We ran HSE06 on V_O near the a-Al2O3/a-SiO2 interface (2.6 Å into the amorphous Al2O3 from interface 1, at a site bonded to 3 Al) (remark: one site in one model; a nearby site is lower; a lower state of another sort isn't counted; not converged with the cell's size; a lower structure may be missing; this method missed its lab check) and found that its ε_vert(+2→+1) − E_VBM(a-Al2O3) is 4.30 eV, its lattice relaxation energy following the vertical +2 → +1 transition is 1.47 eV, its ε_vert(+1→+2) − E_VBM(a-Al2O3) is 1.54 eV, its lattice relaxation energy following the vertical +1 → +2 transition is 1.30 eV and its mass-weighted structural difference between the equilibrium geometries in charge states +2 and +1 is 2.9 amu^½ Å.

When Ta in place of one Cu atom 5.4 Å below the Cu(100) surface is calculated with RPBE on rescaled rev-vdW-DF2 geometries (remark: the same calculation in rev-vdW-DF2 missed its lab check on pure metals), the reaction energy ΔE for host + Ta(s) → Ta-substituted host + Cu(s) is 1.07 eV.

We ran RPBE on PBEsol geometries on Nb on Ru's site at the prismatic ⟨a⟩ edge dislocation in ruthenium (space group P6_3/mmc) (Burgers vector 1/3⟨11-20⟩, line along [0001], glide plane (1-100), one defect per 8.5 Å of line) (remark: the same calculation in r2SCAN missed its lab check in other metals) and found that its binding energy to the dislocation (positive = attractive) is 1.10 eV.

When an isolated neutral He–Pb atom pair (lowest electronic state found, head-on collision, by centre-of-mass energy) is calculated with scalar-relativistic CCSD(T) (remark: not checked against measurements; lacks spin-orbit coupling, which matters here), the distance of closest approach at 1 eV is 1.832 Å, the distance of closest approach at 3 eV is 1.552 Å, the distance of closest approach at 10 eV is 1.248 Å, the distance of closest approach at 30 eV is 0.984 Å and the distance of closest approach at 100 eV is 0.709 Å.

We ran r2SCAN on an In atom (bonded to 5 O; 3.76 Å from the defect) at interstitial H (charge -1; as H on metal; nearest metals In at 1.8 Å, Ga at 1.8 Å, In at 3.1 Å, Ga at 3.1 Å and In at 3.4 Å) in amorphous phase of In-Ga-Zn-O with 3:1:1 cation stoichiometry (remark: not checked against measurements; a learned potential made the glass; usually not the lowest form at this charge; without the cell's charged background, about 0.2 eV higher per unit of positive charge; with the core hole its sign may differ) and found that its initial-state In 1s core-level binding energy shift relative to the In average in the defect-free film is -0.01 eV and its In 1s binding energy shift in the initial-state approximation, relative to the same atom without the defect is -0.10 eV.

When an O atom (neighbours Ga at 1.80 Å (which has 4 O), Zn at 1.93 Å (4 O), In at 2.15 Å (4 O); 3.04 Å from the defect) at an O vacancy (charge +1; the missing O was bonded to 2 In, 1 Ga and 1 Zn; nearest metals In at 2.0 Å, Zn at 2.2 Å, Ga at 2.3 Å, In at 2.8 Å and Zn at 3.2 Å) in InGaZnO4 (amorphous) is calculated with LAK on r2SCAN geometries (remark: not checked against measurements; a learned potential made the glass; it may ionize in a larger cell; this form is never the stable one in HSE06), the isotropic component of the ¹⁷O hyperfine tensor is -74.5 MHz, the principal value of A(¹⁷O) with the smallest magnitude is -64.5 MHz, the ¹⁷O hyperfine principal value (intermediate in magnitude) is -65.3 MHz and the largest-magnitude principal value of the ¹⁷O hyperfine tensor is -93.9 MHz.

We ran ωB97M(2)//PBE0-D3(BJ) on the gas-phase reaction TiCp2Cl2 + H2 → TiCpHCl2 + CpH (remark: not checked against measurements) and found that its HTS − ΣH(separated reactants) at 298 K, one step is 202.8 kJ/mol.

When monoclinic ZrO2 (P21/c) alloyed with Lu and Nb at 12.5% and 12.5% of the metal sites, respectively (stress-free, one quasi-random Zr24Lu4Nb4O64 cell) is calculated with r2SCAN+rVV10 (remark: not checked against measurements), the relative energy with respect to the ferroelectric Pca2_1 phase is -22.9 meV per formula unit.

We ran HSE06 on r2SCAN geometries (VASP) on Te on Sb's site at the intrinsic stacking fault on (111) in AlSb (space group F-43m) (charge +1, relative to its site in the bulk on the polar fault's lower-energy side) (remark: not checked against measurements; uncertain by about 0.005 eV from the potential step across the fault) and found that its relative defect energy ΔE at a hexagonal (h) site 0.5 Å from the fault mid-plane towards the anion-polar face is -0.006 eV and its site energy at 3.1 Å from the fault center toward the cation face (hexagonal stacking) is -0.006 eV.

We ran transition-state theory on r2SCAN-D4//PBE0-D3(BJ) on the gas-phase reaction Sn(hmds)2 + HF → SnF(hmds) + SiMe3(NHSiMe3) (hmds: bis(trimethylsilyl)amido) (remark: not checked against measurements; the reactants first form a complex; the barrier from the reactants' complex may be much higher; at the collision or kT/h limit) and found that its lg(k′/s⁻¹) at 200 °C and 100 Pa coreactant partial pressure, pseudo-first-order is 6.9.

We ran HSE06 on MgCu2-type YNi2 (r2SCAN structure) and found that its ballistic-limit conductance per cross-sectional area, current crossing the (001) plane is 0.377 ×10¹⁵ S/m², its ballistic-limit conductance per cross-sectional area, current crossing the (110) plane is 0.397 ×10¹⁵ S/m² and its ballistic-limit conductance per cross-sectional area, current crossing the (111) plane is 0.407 ×10¹⁵ S/m².

We ran r2SCAN with HSE06 band edges + a polaron self-interaction correction on F(O) in ferroelectric orthorhombic zirconia (on the 4a site with 3 Zr + 1 O neighbours at a mean 2.23 Å) (remark: this method missed its lab check on levels) and found that its zero-phonon line (ZPL) for hole capture at q = 0 is 4.92 eV, its Franck–Condon shift for hole capture at charge 0 is 0.79 eV, its mean phonon energy Eph for capture of a hole by the 0 charge state is 66 meV, its lower-bound Huang-Rhys factor for capture of a hole by the defect with charge 0 is 11.8, its classical barrier ΔEb for non-radiative hole capture in the 0 charge state is 5.42 eV and its 300 K emission peak width (FWHM) for capture of a VBM hole by the 0 charge state is 0.58 eV.

When Lu7Te (space group Cmcm) (r2SCAN structure, axes a < b < c) is calculated with LAK + Boltzmann transport with a constant mean free path (remark: the same calculation in r2SCAN missed its lab check; a lower, magnetic state may exist; so anisotropic that a polycrystal's value can lie far from the mean), the single-band carrier concentration at 295 K from the absolute value of the mean RH is 2.13 ×10²² cm⁻³ and the μ_Hall/ℓ (T = 295 K, MFP ℓ in nm) is 1.09 cm² V⁻¹ s⁻¹.

We ran transition-state theory on HSE06-D3(BJ)//r2SCAN+rVV10 on the reaction Mo(cht)(CO)3 → Mo(cht)(CO)2* + CO (Mo(cht)(CO)3 = tricarbonyl(cycloheptatriene)molybdenum) at a full inhibitor layer of acetic acid (bound by AcOH + OH* → C2H3O2* + H2O; 3.4 per nm²) on a-SiO2 slab with 4.1 surface OH per nm² (1.45 nm² cell, gas at 10 Pa) (remark: not checked against measurements; a spectator ligand has slipped on or left its metal; a structure isn't fully relaxed; from a constrained structure, not a true saddle; one patch of a glass that a learned potential made; the slab has a lower form; with estimated vibrations) and found that its log10 of the rate constant from the adsorbed state in s⁻¹ at 250 °C is -9.1.

We ran HSE06 (partly with r2SCAN force constants) + T-matrix and Boltzmann transport on Cu(i) in wurtzite zinc oxide (charge +1, no free-carrier scattering, 1e20 defects/cm³, averaged over directions) (remark: the same calculation in r2SCAN missed its lab check on dopants that give free carriers; the defect's scattering is probably a little low) and found that its κ_lat(200 K) is 48.3 W/(m·K), its κ_lat(400 K) is 24.8 W/(m·K) and its κ_lat(600 K) is 16.6 W/(m·K).

When the aqueous cleavage of the Si-O bond of Si(CH(CH3)2)(OH)2-OSiH3 (a cluster model of a low-k film or a silane's monolayer) by HF2⁻ (3 further explicit waters, etchant at 1 mol/L, associative path) is calculated with ωB97M-V/SMD//B3LYP-D4 (remark: this method missed its lab check), the reactant-complex free energy at 25 °C, referenced to the free reactants is 16.1 kJ/mol, the Gibbs free energy of the first transition state (Si-F bond formation) relative to the separated reactants at 25 °C is 62.4 kJ/mol, the relative Gibbs energy of the intermediate adduct (25 °C, separated reactants taken as zero) is 50.6 kJ/mol, the relative Gibbs energy of TS2 (Si-O cleavage and H transfer, 25 °C, separated reactants = 0) is 52.9 kJ/mol and the free energy of the product complex with respect to the isolated reactants at 25 °C is 17.1 kJ/mol.

When co-substituted Mg_Al–O_N pair at the 180° (10-10) DW in wurtzite-phase AlN (the zigzag inversion boundary IDB*, charge 0, defect at (0.333, 0.667, 0) and (-0.333, 0.333, 0) of the non-polar parent's cell, one defect per 93 Å² of wall, wall moving held flat) is calculated with HSE06 on r2SCAN+rVV10 geometries (remark: not checked against measurements), the highest overall energy barrier for domain-wall motion past the defect in the easier direction is 3.279 eV, the maximum cumulative energy rise as the domain wall passes the defect, harder direction is 3.313 eV and the clean-wall barrier for an equal wall area is 3.071 eV.

When polar orthorhombic HfO2 (space group 29) with cation-site Pb at 9.38% and compensating O vacancies on 4.69% of the O sublattice (stress-free, one quasi-random Hf29Pb3O61 cell, uniform polarization reversal with oxygen crossing the cation planes, through Pbcm) is calculated with LDA (remark: not checked against measurements), the polarization reversal barrier is 122.8 meV per formula unit, the E_reversed − E_initial (dopants fixed in place) is 0.4 meV per formula unit and the ½ΔP on switching, c-axis component is 61.9 μC/cm².

We ran r2SCAN+rVV10 on an isolated slab with 6 metal-atom layers built from bulk antipolar Pbca Hf0.5Zr0.5O2 in the (001) orientation (indexed on a 10.0 × 5.2 × 5.1 Å cell, Hf and Zr in alternate planes, at -3% biaxial strain, bare) (remark: not checked against measurements) and found that its cation sublattice layer spacing L1–L2 (L1 at the surface, both faces averaged) is 2.562 Å, its cation sublattice layer spacing L2–L3 (L1 at the surface, both faces averaged) is 2.592 Å and its cation sublattice layer spacing L3–L4 (L1 at the surface, both faces averaged) is 2.587 Å.

When Ga(Ge) in rutile germanium dioxide (charge -1, no free-carrier scattering, 1e20 defects/cm³) is calculated with PBEsol (partly with r2SCAN force constants) + T-matrix and Boltzmann transport (remark: the same calculation in r2SCAN missed its lab check on dopants that give free carriers; the defect's scattering is probably a little low), the average inverse relaxation time for phonon-defect scattering at 1.5 THz is 0.028 ns⁻¹, the average inverse relaxation time for phonon-defect scattering at 2 THz is 0.090 ns⁻¹, the average inverse relaxation time for phonon-defect scattering at 3 THz is 0.71 ns⁻¹, the average inverse relaxation time for phonon-defect scattering at 4 THz is 6.4 ns⁻¹, the average inverse relaxation time for phonon-defect scattering at 6 THz is 16 ns⁻¹ and the average inverse relaxation time for phonon-defect scattering at 8 THz is 26 ns⁻¹.

When the reaction NiCp2* → Ni(cyclo[CCHCHCHCH])(Cp)* + H* on Ni(111) is calculated with optB88-vdW//rev-vdW-DF2 (remark: the same calculation in rev-vdW-DF2 missed its lab check), the ETS − EIS, with the adsorbed reactant as initial state is 0.93 eV and the transition-state level on the energy profile, with the gas-phase reactant as zero is -0.71 eV.

When Ru_5 cluster supported on a MoS2 monolayer (lowest form found, unreacted with the surface) is calculated with PBEsol (remark: the same calculation in r2SCAN+rVV10 missed its lab check), the Eb = [n E_adatom/slab − E_cluster/slab − (n − 1) E_slab]/n is 1.32 eV, the energy required to detach a single atom from the cluster onto the bare surface as an isolated adatom is 1.47 eV, the excess energy per atom relative to the bulk metal is 2.69 eV and the Eb/n relative to isolated gas-phase atoms (positive = bound) is 5.08 eV.

When an O atom (of a hydroxyl; neighbours Ga at 1.88 Å (which has 4 O), In at 2.14 Å (6 O); H at 0.973 Å; 0.97 Å from the defect) at interstitial H (charge +1; as a hydroxyl; nearest metals Ga at 2.4 Å, Ga at 2.6 Å, In at 2.7 Å, Ga at 2.9 Å and Ga at 3.6 Å) in amorphous In-Ga mixed oxide with a molar In-to-Ga ratio of 1:5 is calculated with LAK ΔSCF on r2SCAN geometries (remark: a learned potential made the glass; without the cell's charged background, about 0.2 eV higher per unit of positive charge), the ΔEB(O 1s) with respect to the pristine-film O average is 1.73 eV.

When the Mo/o-Hf0.5Zr0.5O2/Mo stack in short circuit ((001)-oriented Pca2_1 film, (110)-oriented metal) (8 cation planes thick, ordered alloy, bcc Mo strained to fit the film, abrupt single-domain model, polarization counted from cubic fluorite, with 1/6 O added for each outermost cation at its top interface, polarized away from the top interface, at the interface that the polarization points toward) is calculated with r2SCAN+rVV10 (remark: not checked against measurements), the interface distance d from the film's terminal cations to the electrode's first atomic layer is 2.56 Å, the out-of-plane buckling of the electrode's atomic layer adjacent to the film is 0.34 Å, the total Bader charge in the interface-side half of the electrode slab is 0.24 e/nm², the average Bader charge of the film's outermost O atoms is -1.26 e and the maximum protrusion of film oxygen beyond the film's outermost cations is 1.11 Å.